{"compound": "Rb3LuP2", "space_group": "Ibam, #72", "method": "r2SCAN+rVV10", "hole effective mass along [001] [m_0]": 0.51, "hole effective mass along the a axis [m_0]": 0.89, "mh* (∥ b) [m_0]": 5.8}